## anti-K2NiF4-type Ca4P2O(001) covered by cubic CaTe(100), fit 2
r²SCAN+rVV10 with HSE06 band edges results
VBM of the film relative to the substrate: -0.338 eV
CBM of the film relative to the substrate: -0.350 eV

## junction between Sn0.125Ge0.875 and Si, pseudomorphic on Si0.375Ge0.625(110)
HSE06 with spin–orbit coupling results
VBM of the first layer relative to the second layer: 1.01 eV
theoretical energy gap of the first layer: 0.127 eV
theoretical energy gap of the second layer: 0.937 eV

## Fdd2 Ag2O3(010) on I41/amd In2S3(001)
r²SCAN+rVV10 with HSE06 band edges results
VBM of the film relative to the substrate: -0.488 eV
CBM of the film relative to the substrate: -0.719 eV

## rhombohedral Ba2NF(10-14) covered by tetragonal Th2N2Te(102)
r²SCAN+rVV10 results
ideal work of separation: 1.12 J/m2
d_min (film–substrate): 2.34 Å
interfacial dipole shift: 1.67 eV

## film of Bi(0001) on ZrC(001)
r²SCAN+rVV10 results
ideal work of separation: 0.660 J/m2
work of adhesion (lesser of the work of separation and twice the metal surface energy): 0.622 J/m2
θ_c: 0 °
equilibrium interfacial distance d_0: 2.89 Å

## film of Ni(001) on CaSnO3(001)
r²SCAN+rVV10 results
remark: this method failed a lab check: a work of adhesion's change between two substrates
ideal work of separation: 2.18 J/m2
work of adhesion (lesser of the work of separation and twice the metal surface energy): 2.18 J/m2
θ_c: 105 °

## inverse perovskite Ti3InN(110) covered by hexagonal TiB2(10-11)
r²SCAN+rVV10 results
ideal work of separation: 4.70 J/m2
d_min (film–substrate): 2.14 Å
Φ(film) − Φ(substrate): 1.12 eV

## Fm-3m KBr(100) on P213 FeSi(100)
r²SCAN+rVV10 results
ideal work of separation: 0.818 J/m2
d_min (film–substrate): 2.56 Å
interfacial dipole shift: -1.78 eV

## F-43m CuCl(110) on F-43m BeSe(110)
r²SCAN+rVV10 results
ideal work of separation: 0.890 J/m2
d_min (film–substrate): 2.09 Å
interfacial dipole shift: -0.611 eV

## junction between In0.375Ga0.625As0.875Sb0.125 and AlSb0.4375As0.5625, pseudomorphic on InP(001)
HSE06 with spin–orbit coupling results
CBM of the second layer relative to the first layer: 0.774 eV
VBM of the first layer relative to the second layer: 0.277 eV
theoretical energy gap of the first layer: 0.502 eV
theoretical energy gap of the second layer: 1.55 eV

## Tl3Cd8In2Te5F11 in #115
r²SCAN+rVV10 results
average volume per atom: 22.5 Å3/atom

## Ti(0001) on YF3(111) (β-YF3 structure)
r²SCAN+rVV10 with HSE06 band edges results
Schottky barrier Φ_n: 2.99 eV

## Na3CuTa4O12 in #6
HSE06 results
theoretical E_g (direct): 2.38 eV
theoretical E_g^SOC: 2.22 eV

## junction between Sn0.0625Ge0.9375 and Ge0.625Si0.375, pseudomorphic on Si0.25Ge0.75(001)
HSE06 with spin–orbit coupling results
CBM of the second layer relative to the first layer: -0.117 eV
VBM of the first layer relative to the second layer: 0.466 eV
theoretical energy gap of the first layer: 0.521 eV
theoretical energy gap of the second layer: 0.869 eV

## tetragonal Ca3BN3(110) covered by hexagonal AlN(10-10), fit 2
r²SCAN+rVV10 with HSE06 band edges results
VBM of the film relative to the substrate: -2.27 eV
CBM of the film relative to the substrate: 2.09 eV

## (001) ErPt6Ga surface in #123
r2SCAN results
surface energy σ: 1.81 J/m2